Calculated properties

KCrOsO<sub>6</sub> (space group P312, trigonal) by r²SCAN → elastic constant (C11) 170 GPa, elastic constant (C12) 90.0 GPa, elastic constant (C13) 22.4 GPa, elastic constant (C33) 44.0 GPa, elastic constant (C44) 15.3 GPa, elastic constant (C15) -7.1 GPa
Sr<sub>2</sub>Pd<sub>4</sub>AuSb<sub>3</sub> (space group P-4m2, tetragonal) by r²SCAN → unscreened plasma energy of free electrons 4.37 eV, least unscreened plasma energy over polarisations 3.45 eV, lowest plasmon 12.37 eV, plasmonic quality −ε1/ε2 at 633 nm 0.42, sunlight absorbed by an opaque piece 44 %, daylight through a 10 nm film 44 %
Ni<sub>6</sub>Ga<sub>2</sub>H (space group Fm-3m, cubic) by r²SCAN → interband ε2 (0.5 eV) 26, interband ε2 (0.75 eV) 35, interband ε2 (1 eV) 70, interband ε2 (1.25 eV) 80, interband ε2 (1.5 eV) 49, interband ε2 (2 eV) 23
Rb2EuMgSb2 (space group P-4m2) by r2SCAN+rVV10 → electron mass (in the ab plane) 0.29 m_e, electron mass (along c) 0.39 m_e
Ba<sub>3</sub>Zr<sub>2</sub>O<sub>6</sub> (space group I4/mmm, tetragonal) by HSE → computed band gap 0.0 eV
CsKSiOS2 (space group P-1) by r2SCAN+SOC → valence spin splitting 0.00 meV, valence spin splitting coefficient α 0.00 eV Å, conduction spin splitting 0.00 meV, conduction spin splitting coefficient α 0.00 eV Å
Mg5Au6Ge (space group Cmmm) by r²SCAN → mean Bader basin volume (Mg) 5.7 Å³, mean Bader basin volume (Au) 27.5 Å³, mean Bader basin volume (Ge) 17.2 Å³
Pb<sub>3</sub>Pa<sub>2</sub>Se<sub>8</sub> (space group C2/m, monoclinic) by r2SCAN+rVV10 shifted to the HSE06 gap → refractive index at 589 nm (nearly perpendicular to the ab plane) 2.96, refractive index at 589 nm (along b) 3.44, refractive index at 589 nm (at 6° from a) 3.88